DFT results

Al2Ga2PAs3 in Amm2, orthorhombic was studied in HSEsol (remark: doubtful: it includes the strain energy of another functional's geometry), where its ΔE_mix vs. Amm2 Ga4PAs3 and Amm2 Al4PAs3 equals 2.757 meV atom⁻¹.